{"formula": "reaction SiH3N(CH3)2* → SiH2N(CH3)2* + H* on Si-terminated NbSi2(10-12) precovered with 7.8 CH3 per nm²", "case": "in-plane cell area 1.53 nm²", "xc": "harmonic transition-state theory on r2SCAN+rVV10//rev-vdW-DF2", "remark": "the same calculation in rev-vdW-DF2 missed its lab check on clean surfaces' barriers; the surface itself rearranges; may include a further rebuilding of the surface; getting through the layer probably has a higher barrier; may be too fast, as any rise to the separated fragments isn't counted", "log10 of the forward rate constant in s⁻¹ at 200 °C": 6.2, "log10 of the forward rate constant in s⁻¹ at 300 °C": 7.0, "log10 of the forward rate constant in s⁻¹ at 400 °C": 7.5, "log10(reaction probability per collision from the gas) at 300 °C, site blocking by the layer ignored": -6.5}
{"formula": "C2H5* dissociation to C2H4* + H* at the (100) surface of iridium", "xc": "harmonic transition-state theory on rev-vdW-DF2", "remark": "this method missed its lab check on barriers", "log10 of the forward rate constant in s⁻¹ at 200 °C": 10.7, "log10 of the forward rate constant in s⁻¹ at 300 °C": 10.9, "log10 of the forward rate constant in s⁻¹ at 400 °C": 11.1, "log10 of the reverse reaction rate per site in s⁻¹ at unit coverages and 300 °C": 5.5}
{"formula": "the reaction cyclo[C(CH2)CHCCHCH]* → cyclo[C(CH2)CCCHCH]* + H* on Al-terminated D023-ZrAl3(110)", "xc": "harmonic transition-state theory on rev-vdW-DF2", "remark": "this method missed its lab check on barriers", "log10 of the forward rate constant in s⁻¹ at 200 °C": 5.6, "log10 of the forward rate constant in s⁻¹ at 300 °C": 6.9, "log10 of the forward rate constant in s⁻¹ at 400 °C": 7.8, "log10 of the reverse reaction rate per site in s⁻¹ at unit coverages and 300 °C": 4.9}
{"formula": "the reaction Hf(cyclo[CCHCHCHCH])Cl3* → HfCl3* + cyclo[CCHCHCHCH]* on Hf/N-terminated HfN(100)", "xc": "harmonic transition-state theory on r2SCAN+rVV10//rev-vdW-DF2", "remark": "the same calculation in rev-vdW-DF2 missed its lab check on barriers", "log10 of the forward rate constant in s⁻¹ at 200 °C": -11.3, "log10 of the forward rate constant in s⁻¹ at 300 °C": -7.0, "log10 of the forward rate constant in s⁻¹ at 400 °C": -4.0, "log10 of the reverse reaction rate per site in s⁻¹ at unit coverages and 300 °C": 4.0}
{"formula": "surface reaction SiCl4_ad → SiCl3_ad + Cl_ad on Si-terminated Mo3Si(110) in the presence of 11.8 coadsorbed N per nm²", "case": "in-plane cell area 1.35 nm²", "xc": "harmonic transition-state theory on r2SCAN+rVV10//rev-vdW-DF2", "remark": "the same calculation in rev-vdW-DF2 missed its lab check on clean surfaces' barriers; the surface itself rearranges; the layer rearranges into a lower form than its reference; the layer has a lower arrangement that the search missed; counts from the reactant's rearranged layer; may include a further rebuilding of the surface", "log10 of the forward rate constant in s⁻¹ at 200 °C": 7.8, "log10 of the forward rate constant in s⁻¹ at 300 °C": 8.6, "log10 of the forward rate constant in s⁻¹ at 400 °C": 9.1}
{"formula": "the reaction SiHCl3* → SiHCl2* + Cl* on Ni/Si-terminated NiSi(111) precovered with 7.8 Ni per nm²", "case": "1.16 nm² cell", "xc": "harmonic transition-state theory on optB88-vdW//rev-vdW-DF2", "remark": "the same calculation in rev-vdW-DF2 missed its lab check on clean surfaces' barriers; an adsorbed state may be short-lived; it may split as it lands; only an estimate, as no saddle converged", "log10 of the forward rate constant in s⁻¹ at 200 °C": 10.4, "log10 of the forward rate constant in s⁻¹ at 300 °C": 10.8, "log10 of the forward rate constant in s⁻¹ at 400 °C": 11.0}
{"formula": "elementary step CH3CH(CH3)N* + * → CH3C(CH3)N* + H* on Ni2Al3(10-11) with Al termination", "xc": "harmonic transition-state theory on optB88-vdW//rev-vdW-DF2", "remark": "the same calculation in rev-vdW-DF2 missed its lab check on barriers", "log10 of the forward rate constant in s⁻¹ at 200 °C": 7.6, "log10 of the forward rate constant in s⁻¹ at 300 °C": 8.6, "log10 of the forward rate constant in s⁻¹ at 400 °C": 9.2, "log10 of the reverse reaction rate per site in s⁻¹ at unit coverages and 300 °C": 8.1}
{"formula": "the reaction P(CH3)3* → P(CH3)2* + CH3* on Al/Cu-terminated θ-CuAl2(101)", "xc": "harmonic transition-state theory on optB88-vdW//rev-vdW-DF2", "remark": "the same calculation in rev-vdW-DF2 missed its lab check on barriers", "log10 of the forward rate constant in s⁻¹ at 200 °C": -6.0, "log10 of the forward rate constant in s⁻¹ at 300 °C": -2.7, "log10 of the forward rate constant in s⁻¹ at 400 °C": -0.4, "log10 of the reverse reaction rate per site in s⁻¹ at unit coverages and 300 °C": -5.0, "log10 of the reactive sticking coefficient at 300 °C": -9.2}
{"formula": "the reaction Al(C2H5)3* → Al(C2H5)2* + C2H5* on Al/Rh-terminated RhAl(110) precovered with 4.0 C2H5 per nm²", "case": "1.01 nm² cell", "xc": "harmonic transition-state theory on rev-vdW-DF2", "remark": "this method missed its lab check on clean surfaces' barriers; it may split as it lands; the barrier may be too high, as the path starts above the reactants' lowest state; the layer rearranges into a higher form than its reference, and a lower one may exist; the saddle is mainly another motion than the bond's breaking; may be too fast, as any rise to the separated fragments isn't counted", "log10 of the forward rate constant in s⁻¹ at 200 °C": 4.5, "log10 of the forward rate constant in s⁻¹ at 300 °C": 5.9, "log10 of the forward rate constant in s⁻¹ at 400 °C": 6.9}
{"formula": "the reaction RhCl2* → RhCl* + Cl* on Rh(100)", "xc": "harmonic transition-state theory on r2SCAN+rVV10//rev-vdW-DF2", "remark": "the same calculation in rev-vdW-DF2 missed its lab check on barriers", "log10 of the forward rate constant in s⁻¹ at 200 °C": 10.5, "log10 of the forward rate constant in s⁻¹ at 300 °C": 10.9, "log10 of the forward rate constant in s⁻¹ at 400 °C": 11.3, "log10 of the reverse reaction rate per site in s⁻¹ at unit coverages and 300 °C": 9.1}
{"formula": "CH3CH(CH2)CH3* → CH3C(CH2)CH3* + H* on η2-CuAl(001) (Al/Cu-terminated, axis convention b < c < a)", "xc": "harmonic transition-state theory on optB88-vdW//rev-vdW-DF2", "remark": "the same calculation in rev-vdW-DF2 missed its lab check on barriers; the barrier may be too low, as DFT didn't follow the whole path", "log10 of the forward rate constant in s⁻¹ at 200 °C": 3.9, "log10 of the forward rate constant in s⁻¹ at 300 °C": 5.6, "log10 of the forward rate constant in s⁻¹ at 400 °C": 6.7, "log10 of the reverse reaction rate per site in s⁻¹ at unit coverages and 300 °C": 6.5}
{"formula": "reaction Mo((CH3)3CN)2(N(CH3)2)2* → Mo((CH3)3CN)2(CH3NCH2)(N(CH3)2)* + H* on Si-terminated tetragonal MoSi2(112) precovered with 4.8 H per nm²", "case": "in-plane cell area 1.65 nm²", "xc": "harmonic transition-state theory on r2SCAN+rVV10//rev-vdW-DF2", "remark": "the same calculation in rev-vdW-DF2 missed its lab check on clean surfaces' barriers; the barrier may be far too high, as the path may not begin at the reactant's lowest pose; the surface itself rearranges; the layer rearranges into a higher form than its reference, and a lower one may exist; may be too fast, as any rise to the separated fragments isn't counted", "log10 of the forward rate constant in s⁻¹ at 200 °C": 0.9, "log10 of the forward rate constant in s⁻¹ at 300 °C": 2.8, "log10 of the forward rate constant in s⁻¹ at 400 °C": 4.1, "log10(reaction probability per collision from the gas) at 300 °C, site blocking by the layer ignored": 0.0}